| Crystal | Space group | System | Theory | Remark | Result |
|---|---|---|---|---|---|
| LuPtGa | Pnma | r2SCAN structure, axes b < a < c | r2SCAN + spin-orbit coupling + Boltzmann transport with a constant relaxation time | the same calculation in r2SCAN missed its lab check on Hall coefficients for a constant mean free path; a component's sign depends on the scattering that is assumed; so anisotropic that a polycrystal's value can lie far from the mean | ordinary low-field Hall coefficient RH for B ∥ a at 295 K (negative for electrons) 4.85 ×10⁻¹⁰ m³/C; ordinary low-field Hall coefficient RH for B ∥ b at 295 K (negative for electrons) 2.42 ×10⁻¹⁰ m³/C; low-field ordinary Hall coeff. (295 K, B ∥ c, n-type negative) 0.756 ×10⁻¹⁰ m³/C; ordinary ⟨RH⟩ (295 K, B → 0, orientation average) 2.67 ×10⁻¹⁰ m³/C |
| monoclinic yttrium molybdenum silicide (Y2Mo3Si4) | #14 | r2SCAN-relaxed structure, c < a < b | r2SCAN + spin-orbit coupling + Boltzmann transport with a constant mean free path | the same calculation in r2SCAN missed its lab check | ordinary ⟨RH⟩ (295 K, B → 0, orientation average) -14.8 ×10⁻¹⁰ m³/C |